Computed values

| Compound | Space group | System | Method | Remark | Result |
|---|---|---|---|---|---|
| a-SiO2 with 4.1 Si-CH3 groups/nm² | - | etch step (*O)3Si(CH3) + HF(g) + NH3(g) → (*O)2SiF(CH3) + *OH + NH3(g) (HF breaking the Si-O back bond, with NH3 as the proton's relay), at the Si that starts bonded to O at 1.62, O at 1.64, O at 1.67 and C at 1.85 Å, whose 1.62 Å bond breaks, 1.45 nm² cell | transition-state theory on RPBE//r²SCAN+rVV10 | r2SCAN+rVV10 missed its lab check on barriers; may include the release of crowding strain; one patch of a glass that a learned potential made; one site of one small amorphous model; the products lie above the transition state | log base 10 of the per-second reaction rate constant of the adsorbed species at 25 °C -3.9; log base 10 of the per-second reaction rate constant of the adsorbed species at 250 °C 2.7; log base 10 of the per-second reaction rate constant of the adsorbed species at 600 °C 6.2 |
| Al-site Ag in the Σ5 (310)/[001] symmetric tilt GB of NiAl with the CsCl structure | - | 1.29 solute atoms per nm² | PBEsol + Landauer transport | the same calculation in r2SCAN missed its lab check on pure metals' clean boundaries; may not be converged | additional specific resistance due to the solute 0.007 fΩ m²; area-normalized resistance 0.563 fΩ m²; average probability of electron reflection 36.2 %; Landauer conductance per unit cross-sectional area 0.6424 ×10¹⁵ S/m² |
| NH2/NH-terminated amorphous Si3N4 (4.3 NH2/nm², 4.3 NH/nm²) | - | reaction [C6H5S]* + Mo(CO)6 → [C6H5S]Mo(CO)5* + CO at a full inhibitor layer of benzenethiol (bound by PhSH + NH2* → C6H5S* + NH3; 3.4 per nm²), 1.16 nm² cell, gas at 10 Pa | transition-state theory on HSE06-D3(BJ)//r²SCAN+rVV10 | not checked against measurements; an unconfirmed saddle; its edge-sharing tetrahedra may be unusually reactive; one patch of a glass that a learned potential made; the separated products may be too high; the slab has a lower form; with estimated vibrations | log10 of net reaction events per site per second at 150 °C, disregarding competing reactions -29.3; log10 of net reaction events per site per second at 250 °C, disregarding competing reactions -23.7; log10 of net reaction events per site per second at 350 °C, disregarding competing reactions -20.0 |
| amorphous In-Ga-Zn oxide (In:Ga:Zn = 5:1:3) | - | O atom (bonded to 3 In and 1 Zn; to 3 In without the defect; 3.92 Å from the defect) at an O vacancy (charge 0; the missing O was bonded to 2 In, 1 Ga and 1 Zn; nearest metals Ga at 1.8 Å, In at 2.1 Å, In at 2.1 Å, Zn at 2.5 Å and Ga at 3.5 Å) | LAK on r²SCAN geometries | such values missed their lab check; a learned potential made the glass | ¹⁷O QCC (C_Q) -2.35 MHz |
| tungsten silicide (WSi2) | I4/mmm | platinum substitutional on tungsten (Pt_W) | r2SCAN | not checked against measurements; may not be converged with the cell's size | Pt impurity formation energy, referenced to bulk Pt and bulk W 2.08 eV |
| gaseous Ru(chd)⁻ | - | doublet, anion of: (1,3-cyclohexadiene)ruthenium | B2GP-PLYP-D3(BJ)//ωB97X-D3(BJ) | - | ΔE_elec (quartet − doublet) 0.69 eV |
| Cu6TlS4 | I4/mmm | r2SCAN structure | PBEsol | - | G/A (ballistic) across (001) 0.106 ×10¹⁵ S/m²; G/A (ballistic) across (100) 0.265 ×10¹⁵ S/m²; G/A (ballistic) across (110) 0.237 ×10¹⁵ S/m²; G/A (ballistic) across (101) 0.263 ×10¹⁵ S/m²; G/A (ballistic) across (111) 0.236 ×10¹⁵ S/m² |
| gas-phase reaction cyclo[C(CH3)(SiI3)CHCHCHCH] → MeCp + SiI3 | - | - | rev-vdW-DF2//PBE0-D3(BJ) | not checked against measurements | enthalpy change for the reaction at 298 K 231.1 kJ/mol |
| adsorbed H atom on Si-precovered Ru(0001), Si precoverage 11.8 × 10¹⁴ cm⁻² | - | 1.02 nm² cell | rev-vdW-DF2 | the surface itself rearranges; the layer rearranges into a lower form than its reference | shortest H–Si bond length between adsorbate and surface 1.50 Å |
| Ge–Sn bond cleavage in GeH3-SnH3 (a cluster model of GeSn) by HF in aqueous solution | - | 3 further explicit waters, etchant at 1 mol/L, direct path with no adduct | r²SCAN-D4/SMD//B3LYP-D4 | this method missed its lab check | Gibbs free energy barrier at 25 °C (largest rise from the reactants or any preceding minimum) 132.8 kJ/mol; log₁₀(k_TST/s⁻¹) per bond (25 °C, [etchant] = 1 M) -10.5 |
| clean Si(001)-2×1 | - | reaction SiH2Cl2(g) → SiHCl2* + H* (dissociative adsorption; SiHCl2 goes to the Ge atom and H to the Si atom) at the two atoms of one dimer (bare Si and bare Ge), 2.36 nm² cell | transition-state theory on rev-vdW-DF2//r²SCAN+rVV10 | r2SCAN+rVV10 missed its lab check on barriers | log₁₀ of the rate of crossing the barrier from the gas, per free site, in s⁻¹, at p = 1 Torr and T = 400 °C 1.0; log₁₀ of the rate of crossing the barrier from the gas, per free site, in s⁻¹, at p = 1 Torr and T = 600 °C 1.1; log₁₀ of the rate of crossing the barrier from the gas, per free site, in s⁻¹, at p = 1 Torr and T = 800 °C 1.2; log₁₀ of the rate of crossing the barrier from the gas, per free site, in s⁻¹, at p = 1 Torr and T = 1000 °C 1.3; log10[k(400 °C)/s⁻¹], starting from the adsorbed state 8.6; log10[k(600 °C)/s⁻¹], starting from the adsorbed state 9.3 |
| Ni + La system (two neutral atoms in free space) | - | lowest electronic state found, relative to the separate atoms | scalar-relativistic PBE0 | not checked against measurements | interatomic potential at 1.3 Å 29.42 eV; interatomic potential at 1.4 Å 16.69 eV; interatomic potential at 1.5 Å 8.751 eV; interatomic potential at 1.6 Å 3.874 eV; interatomic potential at 1.8 Å -0.738 eV; interatomic potential at 2 Å -2.281 eV |